r2SCAN+rVV10 run on LaCuCdAs2 (#156) finished: net magnetization = 0.00 μ_B/atom